formula, space group, method, 450 nm reflectance [%], 550 nm reflectance [%], 633 nm reflectance [%], 650 nm reflectance [%]
ZrAl, P4/mmm, r2SCAN meta-GGA, 47, 47, 49, 50
Cu3Ni, R-3m, r2SCAN meta-GGA, 59, 65, 68, 68
AlFeMn, I4mm, r2SCAN meta-GGA, 46, 49, 53, 53
RuAl4, Cm, r2SCAN meta-GGA, 51, 50, 48, 47
Fe2TaHf, P4/mmm, r2SCAN meta-GGA, 52, 54, 54, 54
Ni2SbTe, P-3m1, r2SCAN+rVV10, 47, 49, 60, 61
La4Ag2N, I4/mmm, r2SCAN meta-GGA, 45, 50, 56, 56
CuRh4Zr5, P4/mmm, r2SCAN meta-GGA, 32, 47, 60, 61
Co2BaAsP, I4mm, r2SCAN meta-GGA, 34, 39, 41, 41
CuPt4Ni, P4/mmm, r2SCAN meta-GGA, 64, 69, 72, 73
Ga4PtPd3La2, P-4m2, r2SCAN meta-GGA, 45, 58, 61, 62
ordered NiPtSn0.5Si0.5, P4mm, r2SCAN meta-GGA, 45, 51, 55, 56
ordered Zr0.5Ti0.5Co, Cmcm, r2SCAN meta-GGA, 52, 48, 48, 47
MnTbSi, Pnma, r2SCAN meta-GGA, 46, 46, 44, 45
Hf6PtSb2, P-62m, r2SCAN meta-GGA, 49, 52, 58, 58
Pd2Co, Immm, r2SCAN meta-GGA, 63, 67, 68, 68
Y5ScAu6, Immm, r2SCAN meta-GGA, 29, 40, 49, 51
Zn3Ir2RhY3, P-62m, r2SCAN meta-GGA, 58, 55, 56, 57
ordered Ba0.5Sr0.5SbAs, Pm, r2SCAN+rVV10, 41, 49, 51, 52
SrPtSb-type PtBaAs, -, r2SCAN+rVV10, 37, 51, 58, 58
IrLa, P63/mmc, r2SCAN meta-GGA, 46, 47, 43, 42
ScTe4, P4/mcc, r2SCAN+rVV10, 46, 46, 42, 42
Sn4AgMg5, P4/mmm, r2SCAN meta-GGA, 79, 81, 80, 82
TlMgRb2Sb2, Ibam, r2SCAN+rVV10, 37, 37, 31, 30